First-principles data

formula; space group; case; method; remark; density of states within about 0.2 eV of the Fermi level [states/eV per atom]
Pd3PtGe2; C2/c; (001) surface, 5.7 Å film; BLYP; -; 0.502
Ag4Al3 intermetallic; R3m, #160; (11-20)-oriented surface, 5.8 Å film; HSE; doubtful; 0.198